Simulation summary

Compound & Symmetry & System & Theory & Total magnetic moment per atom [μB/atom] \\
\hline
CuMn2SbSe4 & No. 8 & - & mBJ & 0.00 \\
CaLaRu2O6 & No. 225 & - & HSE06 & 0.30 \\
Ni2As2VO8 & No. 14 & - & r2SCAN & 0.00 \\
RhCo & No. 164 & under uniaxial strain of +1% in the [11-20] direction & PW91 & 0.00 \\